Task: estimate the harmonic transition-state theory on RPBE//rev-vdW-DF2 result for SiF2* → SiF* + F* on Mo(111).
Answer: log₁₀ of the forward rate constant k_f (s⁻¹) at 200 °C 11.2, log₁₀ of the forward rate constant k_f (s⁻¹) at 300 °C 11.5, log₁₀ of the forward rate constant k_f (s⁻¹) at 400 °C 11.7, log10 of the reverse rate coefficient in s⁻¹ per surface site at 300 °C, for unit coverages of the reacting species 5.5 and log10 of the reaction probability per gas-surface collision at 300 °C 0.0